r2SCAN+rVV10 gives the reaction Si-C + H2O → Si-OH + H-C of one molecule with one Si-C bond in hydrogenated amorphous silicon carbonitride (SiCN:H) with 21% H (modelled as Si46N32C26H28) (at one 1.92 Å bond picked for a low transition state, with the attacked Si bonded to 1 H, 1 N and 2 C, and the leaving C to 1 H and 3 Si at angles of 97°, 112° and 133° to the bond) (remark: this method missed its lab check on reaction energies; the glass is a bond-switching model; this glass's gap and easiest reactions may be those of defects) a reaction energy (from the free gas and the empty glass, negative if favourable) of -1.27 eV.
r2SCAN+rVV10//rev-vdW-DF2 gives CuO(cod) adsorbed on Cu(111) (cod: 1,5-cyclooctadiene) (remark: the same calculation in rev-vdW-DF2 missed its lab check) a formation energy (against Cu(s), CH4(g), H2O(g) and H2(g)) of 8.58 eV.
r2SCAN on r2SCAN+rVV10 geometries predicts that a surface In atom (bonded to 6 O; 3.7 Å below the adsorbate-free surface's top heavy atom) beside reacted InEt3 (split into C4H10In (on O) and C2H5 (on In)) on clean a-InGaZnO4 slab (adsorbed at a surface density of 0.86 × 10¹⁴ per cm²) (remark: one small patch, and a learned potential made the glass; other products may be lower) has a Bader charge of In (ground state) of 1.92 e and a Bader charge of In (with the core hole, counting its charge) of 2.33 e.
PBEsol ΔSCF on r2SCAN+rVV10 geometries gives an N atom (bonded to 2 C, and to Ru of the surface) of intact adsorbed 1,2,4-triazole on bare Ru(0001) surface (adsorbed at a surface density of 0.99 × 10¹⁴ per cm²) (remark: its lab check passed, but had no case like this) a core-level N 1s binding energy (from the Fermi level, calibrated to one measured line) of 398.53 eV.
harmonic transition-state theory on optB88-vdW//rev-vdW-DF2 gives Co(CH2CCH2)(CO)3* → Co(CH2CCH2)(CO)2* + CO* on Co(0001) (remark: the same calculation in rev-vdW-DF2 missed its lab check on barriers) a log10 of the forward rate constant in s⁻¹ (200 °C) of 11.9, a log10 of the forward rate constant in s⁻¹ (300 °C) of 12.1, a log10 of the forward rate constant in s⁻¹ (400 °C) of 12.3 and a log10 of the backward rate constant in s⁻¹ (300 °C, per site at unit coverages) of 9.1.
r2SCAN-D4//ωB97X-D3(BJ) gives the gas-phase dissociative electron attachment e⁻ + SbHMe2 → SbHMe + CH3⁻ (remark: not checked against measurements) a thermochemical threshold energy at 0 K of 2.37 eV.
CCSD(T)//PBE0-D3(BJ) gives the gas-phase reaction SiH2Me2 + NH3 → SiH2Me(NH2) + CH4 a reaction enthalpy at 298 K of -52.6 kJ/mol.
DFT (PBEsol) gives O_i in a supercell of m-HfO2(001) between TiN(111) electrode slabs (1.3 Å from the terminating plane of the electrode at interface 2, density per area 6.3×10¹³ cm⁻²) (remark: one site in one model; not checked against measurements) a formation energy at the electrode's Fermi level (against O2 molecules) of -5.47 eV.